First-principles data

Cs2AuTi9N12 (No. 2) by r2SCAN meta-GGA (remark: with spin-orbit coupling) => formation energy ΔEcp relative to the most competing phases 62 meV per atom
Sr16AcBi8Sc7O48 (No. 2) by HSE06 hybrid DFT => formation energy ΔEcp relative to the most competing phases 18 meV per atom
Ba6Ga10Al2O23(O2) (No. 5) by r2SCAN meta-GGA => formation energy ΔEcp relative to the most competing phases 30 meV per atom
Ba23Sr6CuO30 (P1) by PBE0 => formation energy ΔEcp relative to the most competing phases 36 meV per atom